Simulation summary

Crystal  Symmetry  Theory  Energy of mixing from Cd5S2Te3 and Zn5S2Te3 in the Imm2 structure [meV/atom]
Zn3Cd2S2Te3  Cm  PBEsol+D3  3.945